the Cl + Lu system (two neutral atoms in free space) (ΔE = E_pair − ΣE_atom, lowest electronic state identified) was studied in scalar-relativistic PBE0 (remark: not checked against measurements), where its interatomic potential energy U(r) at r = 0.3 Å equals 7071.7 eV, its interatomic potential energy U(r) at r = 0.35 Å equals 4718.6 eV, its interatomic potential energy U(r) at r = 0.4 Å equals 3267.3 eV, its interatomic potential energy U(r) at r = 0.45 Å equals 2307.7 eV, its interatomic potential energy U(r) at r = 0.5 Å equals 1649.6 eV and its interatomic potential energy U(r) at r = 0.6 Å equals 893.7 eV. A Zn atom (bonded to 3 O; 2.81 Å from the defect) at an O vacancy (charge 0; the missing O was bonded to 1 Ga and 2 Zn; nearest metals Ga at 1.6 Å, Zn at 1.7 Å, Zn at 2.4 Å, Zn at 2.8 Å and Zn at 2.8 Å) in amorphous oxide of Ga and Zn in the atomic ratio 1:5 was studied in LAK on r2SCAN geometries (remark: such values missed their lab check; a learned potential made the glass), where its C_Q(⁶⁷Zn) equals 49.5 MHz. vacant O site near the junction of Al₂O₃ with the (001) surface of Si (3.8 Å into the amorphous Al2O3 from interface 2, the lower (001) face of Si against Al2O3, at a site bonded to 3 Al, Fermi level at the VBM of Si, against O2 molecules) was studied in HSE06 (remark: one site in one model; includes a wider rearrangement of the stack; not converged with the cell's size; not checked against measurements), where its formation energy for a defect charge of +1 equals 5.95 eV. LaNi2Sn2 in P4/nmm (r2SCAN structure) was studied in r2SCAN + Boltzmann transport with a constant mean free path (remark: this method missed its lab check), where its 1/(e·abs(mean RH)) at 295 K equals 7.61 ×10²² cm⁻³ and its Hall mobility μH at 295 K per nanometer of mean free path equals 0.620 cm² V⁻¹ s⁻¹. The reaction OH* + benzotriazole → C6H4N3* + H2O on OH-terminated amorphous SiO₂ (4.1 OH nm⁻²) (surface cell area 1.45 nm², p = 10 Pa) was studied in transition-state theory on r2SCAN+rVV10 (remark: this method missed its lab check on sticking probabilities; one patch of a glass that a learned potential made; the slab has a lower form), where its log10(net TOF / s⁻¹) at 150 °C, without competing reactions equals -2.5, its log10(net TOF / s⁻¹) at 250 °C, without competing reactions equals -1.1, its log10(net TOF / s⁻¹) at 350 °C, without competing reactions equals -1.2 and its log10(net TOF / s⁻¹) at 450 °C, without competing reactions equals -1.3. Within r2SCAN+rVV10, Zr-doped polar orthorhombic HfO₂ (Pca2₁) with Zr on 25% of cation sites (no applied stress, one SQS realization with cell contents Hf₂₄Zr₈O₆₄) is found to have a cell volume normalised by the number of cation sites of 33.30 Å³ and a mean polar displacement of the anions from their fluorite sites of 0.288 Å. Within r2SCAN+rVV10//rev-vdW-DF2, the reaction CCHCHCHC* + O* → CCHCCHC* + OH* on Co(0001) (remark: not checked against measurements; its magnetic state may differ from rev-vdW-DF2's) is found to have a reaction energy with each species adsorbed separately of 0.85 eV. interstitial O at the asymmetric 35.4° grain boundary (1 -4 1)/(-11 -4 5) (Σ27) in bcc Mo (site ranked 2 of 87 from the most stable by a learned potential, 0.79 solute atoms per nm²) was studied in RPBE (remark: not checked against measurements; the solute changed the boundary's structure), where its segregation energy E_seg, referenced to the lowest-energy site in bulk Mo (negative means segregation is favorable) equals -2.34 eV. Within rev-vdW-DF2, CH2 adsorbed on Al/Rh-terminated RhAl(110) is found to have a minimum adsorbate–surface C–Al distance of 2.13 Å, a minimum adsorbate–surface C–Rh distance of 2.16 Å and a longest carbon-hydrogen bond length in the adsorbate of 1.12 Å. Within r2SCAN+rVV10, the reaction ZrCl4 → ZrCl3* + Cl* at a full inhibitor layer of (dimethylamino)trimethylsilane (bound by SiMe3(NMe2) → SiC5H14N* + ½ H2; 2.0 per nm²), less one molecule per cell, on clean W(110) surface (surface cell area 1.48 nm²) (remark: not checked against measurements) is found to have an apparent activation energy relative to the separated reactants of -3.56 eV, an activation energy Ea referenced to the adsorbed state of 0.36 eV and a ΔEr for forming the adsorbed products from the non-interacting reactants of -3.56 eV. the gas-phase dissociative electron attachment e⁻ + ZnEtF → ZnEt⁻ + F was studied in ωB97M-V//ωB97X-D3(BJ) (remark: not checked against measurements), where its thermochemical threshold at 0 K equals 4.70 eV. Nᵢ in wurtzite AlN (most favourable atomic arrangement for each defect charge) was studied in HSE06 (remark: not checked against measurements), where its thermodynamic transition level ε(+1/0) relative to the valence band maximum at a hydrostatic volumetric strain of -1.5% equals 2.181 eV, its thermodynamic transition level ε(+1/0) relative to the valence band maximum at a hydrostatic volumetric strain of +1.5% equals 2.209 eV, its CTL (+1/0) referenced to the valence band edge, -2% in-plane biaxial strain on (001) equals 2.221 eV, its CTL (+1/0) referenced to the valence band edge, +2% in-plane biaxial strain on (001) equals 1.955 eV, its ε(+1/0) − E_VBM for the lowest-energy orientation under [100] uniaxial stress at -1% strain equals 2.227 eV and its ε(+1/0) − E_VBM for the lowest-energy orientation under [100] uniaxial stress at +1% strain equals 2.146 eV. Within LC-ωPBE-D3(BJ)/SMD//B3LYP-D4, the aqueous cleavage of the Si-O bond of Si(CH3)3-OSi(OH)3 (a cluster model of a silylated oxide or low-k film) by NH2OH (by its O) (3 further explicit waters, etchant at 1 mol/L, direct path with no adduct) (remark: this method missed its lab check; a lower path may exist) is found to have a Δ‡G at 25 °C (greatest increase from the reactants or any preceding local minimum) of 120.3 kJ mol⁻¹ and a lg(k/s⁻¹) per bond from Eyring theory at 25 °C and c(etchant) = 1 mol/L of -8.3. Within r2SCAN+rVV10, RuCp2 adsorbed on hydroxylated β-Ga2O3(010), with 5.8 terminal OH and 5.8 bridging OH per nm² (non-dissociative adsorption, θ = 0.73 nm⁻²) is found to have a surface deformation energy of 0.08 eV, an adsorbate deformation energy of 0.02 eV, an interaction energy of the deformed adsorbate and surface of -1.02 eV and an adsorption energy contribution from nonlocal vdW correlation of -0.55 eV. Within HSE06 on r2SCAN geometries, an O atom (neighbours Ga at 1.85 Å (which has 3 O), Ga at 1.87 Å (4 O), Ga at 2.06 Å (6 O); 2.7 Å from the defect) at an O vacancy (charge +1; the missing O was bonded to 1 In and 2 Ga; nearest metals Ga at 1.5 Å, Ga at 1.9 Å, In at 2.4 Å, Ga at 3.5 Å and Ga at 3.5 Å) in amorphous In-Ga oxide (In:Ga = 1:2) (remark: not checked against measurements; a learned potential made the glass; this form is never the stable one in HSE06) is found to have a ¹⁷O isotropic hyperfine coupling constant of -27.0 MHz, a ¹⁷O hyperfine coupling Axx (smallest-magnitude principal value) of -14.0 MHz, a ¹⁷O hyperfine coupling Ayy (intermediate-magnitude principal value) of -14.3 MHz and a principal ¹⁷O HFCC (largest in magnitude) of -52.7 MHz. Within ωB97X-D3(BJ), the first-order saddle point along the gas-phase oxidative-addition pathway from Ni(CO)₃ + Si₂H₆ to Ni(SiH₃)₂(CO)₃ (singlet PES) is found to have a breaking Si–Si bond length of 2.36 Å, a Mayer bond index of the cleaving Si–Si bond of 0.87, a Ni-Si distance (shorter forming bond) of 2.71 Å, a Ni-Si Mayer bond order (shorter forming bond) of 0.21, a Ni-Si distance (longer forming bond) of 2.80 Å and a Ni-Si Mayer bond order (longer forming bond) of 0.19. The reaction AlMe3 → C3H8Al* + H* (by C-H scission; AlMe3 = trimethylaluminium) at a full inhibitor layer of acetic acid (bound by AcOH → C2H3O2* + ½ H2; 6.7 per nm²), less one molecule per cell, on clean Cu(111) surface (surface cell area 1.48 nm², p = 10 Pa) was studied in transition-state theory on rev-vdW-DF2//r2SCAN+rVV10 (remark: not checked against measurements; the inhibitors move aside, over an unknown barrier; with estimated vibrations), where its log10 k_fwd (k_fwd in s⁻¹, adsorbed reactant) at 250 °C equals -1.3. ZnO (wurtzite), Sr content 4.17% of cation sites (no applied stress, one SQS realization with cell contents Zn₄₆Sr₂O₄₈) was studied in r2SCAN+rVV10 (remark: not checked against measurements), where its √(C33^D/ρ) equals 6.31 km/s. Within HSE06 on r2SCAN geometries, ZnO:Sb (P6_3mc, N_Sb = 8.8×10²⁰ cm⁻³, substitutional on 2.08% of the Zn sublattice) (neutral dopants in a periodic supercell, lattice constants fixed at the undoped r2SCAN values, 3m site symmetry, without SOC) (remark: not checked against measurements; another form is close in energy, and other methods may prefer it) is found to have a doping-induced valence band edge shift (aligned at the host cores) of 0.017 eV, a spectral weight retained by the valence band edge of 85 %, a Sb contribution to the valence band maximum of 0.0 %, a shift of the conduction band minimum on doping, referenced to the host atomic cores of 0.188 eV, a conduction-band-edge spectral weight after doping of 81 % and an atom-projected weight of Sb at the conduction band edge EC of 6.9 %. Ru(PF₃)₄ adsorbate on RuAl(100), Al-terminated was studied in RPBE//rev-vdW-DF2 (remark: the same calculation in rev-vdW-DF2 missed its lab check; some starts fell apart, so it may be short-lived), where its energy of formation from Ru(s), HF(g), PH₃(g) and H₂(g) equals -6.25 eV. Within B2GP-PLYP-D3(BJ)//ωB97X-D3(BJ), gaseous As(vinyl) (name: vinylarsenic) (remark: not checked against measurements) is found to have a vertical IE of 8.23 eV, an adiabatic IE of 8.18 eV, a vertical electron affinity of 0.94 eV, an EA_ad of 1.03 eV and a vertical electron detachment energy of the anion of 1.04 eV. Within ωB97M-V//ωB97X-D3(BJ), dissociative ionization of gaseous GaClBr₂ into GaClBr + Br⁺ + 2 e⁻ by electron impact (remark: not checked against measurements) is found to have a thermochemical threshold at 0 K of 15.14 eV. A surface O atom (bonded to 3 Hf, and to Si of the adsorbate; 1.3 Å below the adsorbate-free surface's top heavy atom) beside intact adsorbed trisilylamine on HfO₂(1̄11) (monoclinic, hydroxylated, 2.3 terminal OH nm⁻² + 2.3 bridging OH nm⁻²) (θ = 0.76 nm⁻²) was studied in r2SCAN+rVV10, where its min. O-Hf bond distance equals 2.16 Å, its max. O-Hf bond distance equals 2.27 Å and its surface–adsorbate O–Si bond length equals 1.83 Å. Within r2SCAN + SOC + Boltzmann transport with a constant relaxation time, Re2C in P63/mmc (r2SCAN structure) (remark: the same calculation in r2SCAN missed its lab check on Hall coefficients for a constant mean free path; so anisotropic that a polycrystal's value can lie far from the mean) is found to have a normal Hall coefficient at 295 K (low field along a, negative for n-type conduction) of 0.779 ×10⁻¹⁰ m³/C, a low-field ordinary Hall coefficient RH at 295 K for B ∥ c of -2.38 ×10⁻¹⁰ m³/C and a 295 K ordinary Hall coeff. (low field, avg. over directions, − for electrons, + for holes) of -0.272 ×10⁻¹⁰ m³/C. Ga1 Pd1 Y1 in Pnma, orthorhombic (r2SCAN-relaxed structure, b < a < c) was studied in r2SCAN + SOC, where its areal ballistic conductance for transport normal to the (001) plane equals 0.344 ×10¹⁵ S/m², its areal ballistic conductance for transport normal to the (100) plane equals 0.498 ×10¹⁵ S/m², its areal ballistic conductance for transport normal to the (010) plane equals 0.501 ×10¹⁵ S/m², its areal ballistic conductance for transport normal to the (110) plane equals 0.520 ×10¹⁵ S/m², its areal ballistic conductance for transport normal to the (101) plane equals 0.453 ×10¹⁵ S/m² and its areal ballistic conductance for transport normal to the (011) plane equals 0.470 ×10¹⁵ S/m². Within transition-state theory on r2SCAN+rVV10, one H2O molecule in H-free amorphous silicon oxycarbide with 9 at.% C (Si₄₂C₁₀O₆₄ model) (at the bottleneck of one simulation cell, centered 2.4 Å from the nearest atom of the unperturbed glass, shortest guest–host contact H···O 1.98 Å) (remark: not checked against measurements; the glass is a bond-switching model; may hold only below about 10^1 Pa; for the intact gas, which may also react with the glass; the gas only turns or shifts at the saddle; the top is approximate, as no saddle converged; uncertain by an order of magnitude or more; a real film may be far more permeable) is found to have a cell-specific log10 permeability (mol/(m s Pa), dilute gas, T = 25 °C) of -14.2. the P21/c monoclinic phase of HfO₂ with La dopants on 6.25% of cation sites and Mo co-dopants on 3.12% (no applied stress, one SQS realization with cell contents Hf₂₉La₂MoO₆₄) was studied in LDA (remark: not checked against measurements), where its mean optical dielectric constant equals 5.16. Within r2SCAN+rVV10, pseudomorphic Rh/W(100) (θ = 3 ML) (remark: the slab's magnetism may be an artefact) is found to have an electronic work function (EWF) of 4.25 eV, a d_min(first layer–W_sub) of 2.57 Å, a Bader charge per atom in the first layer of -0.52 e, a top-layer spin magnetic moment per atom (Hirshfeld, absolute value) of 0.00 Bohr magnetons and a top-layer d-band center, εd − EF of -1.72 eV. Within PBE0-D3(BJ)/SMD//B3LYP-D4, the aqueous cleavage of the Al-O bond of Al(OH)2(H2O)-OSi(OH)3 (a cluster model of a silicate of Al) by oxalic acid (microsolvated by 3 extra waters, 1 mol/L etchant, metal binds the entering ligand first) (remark: this method missed its lab check; the metal has fewer neighbors than in many solids, so may react far more easily than its film; the metal may hold too few waters; ωB97M-V's barriers on metals are below measured ones; forms with a further bridge, which can be much lower, were left out) is found to have a Δ‡G at 25 °C (greatest increase from the reactants or any preceding local minimum) of 54.4 kJ mol⁻¹ and a lg(k/s⁻¹) per bond from Eyring theory at 25 °C and c(etchant) = 1 mol/L of 3.3. Cu on Cd's site in wurtzite CdS in P63mc (in the growth that favours it most, with chemical potentials relative to the elements of -0.49 eV for Cu and -1.5 eV for Cd) was studied in r2SCAN+rVV10 with HSE06 band edges + a polaron self-interaction correction (remark: not checked against measurements), where its E_form at the VBM (q = 0) equals 0.50 eV and its defect formation energy at mid-gap equals 0.50 eV. Within r2SCAN+rVV10, one Ar atom in hydrogenated amorphous carbon (a-C:H, 36 at.% H, C₉₆H₅₄ cell) (remark: not checked against measurements; the glass is a bond-switching model) is found to have an overall permeation barrier along the optimal minimum-energy path (MEP) through the glass, referenced to the isolated gas species (5-cell median) of 2.07 eV, a ZPVE-corrected permeation energy barrier (top of the easiest percolation path through the glass, free gas taken as zero, median over 5 cells) of 2.09 eV, a median diffusion barrier over 5 cells (highest point on the lowest-barrier path through the glass, relative to the lowest-energy site) of 2.05 eV and a diffusion barrier including zero-point energy, from the lowest-energy site to the top of the easiest path through the glass (median over 5 cells) of 2.07 eV. Cl substituting for S in an isolated 2H-WS₂ monolayer biaxially compressed by 2% was studied in r2SCAN+rVV10, where its stable defect charge q (EF = midgap) equals 1 e.